Computed values

| Crystal | Symmetry | Method | ⟨ε$_{2}$^inter⟩ (λ = 800–2500 nm) | Mean absorption cross section per unit volume of a small sphere in water at wavelengths from 700 to 1350 nm [μm² per μm³] | Mean absorption cross section per unit volume of a small sphere in water at wavelengths from 400 to 700 nm [μm² per μm³] |
|---|---|---|---|---|---|
| thulium magnesium germanide Tm$_{2}$MgGe$_{2}$ | #127 | r2SCAN | 17.2 | 5.2 | 11.2 |